DFT results

formula & theory & remark & core-level Hf 4f7/2 binding energy (interior line, about 5 Å deep, from the vacuum level, calibrated to one measured line) [eV] \\
\hline
clean monoclinic HfO$_2$(001) surface & HSE06 ΔSCF on r2SCAN+rVV10 geometries & its lab check passed, but had no case like this; the surface is metastable, as it has a lower form; its calibration, in a metal, may not carry over & 22.10 \\